Computed values

beta-SiC, nearest-neighbor N_C–V_Si pair, 3C host, spin-3/2 center in the 0 charge state, symmetry close to C_3v by DD-PBE0 on HSE06 geometries (remark: a state with opposed spins is lower; not HSE06's ground state) => spin population summed over all C atoms 2.77 electrons, spin population summed over all N atoms 0.07 electrons, spin population summed over all Si atoms 0.17 electrons